Simulation summary

Compound  Symmetry  System  Functional  Calculated band gap [eV]  experiment
AuGa  P6<sub>3</sub>/mmc  (11-20)-oriented surface, 9.6 Å film  r2SCAN+SOC  0.0  bulk AuGa (B31, Pnma): band gap = 0 eV (a metal, no gap)